First-principles data

r²SCAN predicts that W22N23 (#65) has a net magnetic moment μ of 0.00 μB/atom. r2SCAN+rVV10 predicts that LaCuTe2 (Pnma) has a ΔEf of -1.17 eV/atom. r2SCAN+rVV10 predicts that the Cs2Sr2Ta3O10(001) surface (#139) has a γ_surf of 0.13 J/m². r²SCAN gives the Ba2GeN2(001) surface (#135) an ionization energy of 2.20 eV. r²SCAN predicts that Fe17Pt2 (#69) has a largest atom-resolved magnetic moment of 3.02 Bohr magnetons, a saturation magnetization of 2.30 T, an absolute spin polarisation at the Fermi level of 63 % and an E(lowest non-FM order) − E(FM) of 40 meV per magnetic atom. r²SCAN gives a neutral oxygen vacancy (Vac_O) in Na3Sc2V3O12 garnet a ΔM_tot per vacancy of 0.00 Bohr magnetons. PBEsol gives the Ti5Ga2(10-2) surface (#11) a vacuum work function of 3.92 eV. B3LYP gives Ba15LaAcSn15O48 (#146) a theoretical electronic band gap of 2.84 eV. r²SCAN predicts that the D0c Pt3Al(101) surface (remark: on (101), with the saddle 0.20 eV below the gas) has an activation barrier Ea for dissociative adsorption of H2O(g) calculated with the r2SCAN functional of 0.00 eV. r2SCAN+rVV10 gives Na2PdPtIn (#156) a net magnetic moment μ of 0.00 μB/atom. r2SCAN+U predicts that AgCrO4 (#63) has a largest atom-resolved magnetic moment of 0.39 Bohr magnetons, a saturation magnetization of 0.00 T and an E(lowest non-FM order) − E(FM) of -48 meV per magnetic atom. r²SCAN gives interstitial H in Y2CoSi (P63/mmc) an E_bind (single H interstitial) of 1.08 eV, a change in cell volume induced by one extra hydrogen atom of -6.4 Å³ and a Δμ_tot of the cell upon incorporation of a single H atom of 0.56 Bohr magnetons. optB86b-vdW predicts that ZrSe2 (Fd-3m) has a net magnetic moment μ of 0.00 μB/atom. r²SCAN predicts that CsBaSr2Mg7Al9N16 (#1) has a ΔEf of -1.19 eV/atom. RPBE predicts that the (100) surface of Ti3TaN4 (I4/mmm) (slab: large) has a hydrogen adsorption energy calculated with the RPBE functional of -0.31 eV. r2SCAN+rVV10 gives K3Nb4W18Bi4 (#123) a net magnetic moment μ of 0.00 μB/atom.